DFT results

With PBEsol, we obtain for the (11-20) surface of TaW2MoN4 (space group P-6m2) (5.7 Å film) a surface energy of 2.66 J/m2.
With PBEsol, we obtain for trigonal BaLaPd2P2(11-20) surface (space group P-3m1) (d_slab = 10.5 Å) a surface energy of 1.21 J/m2.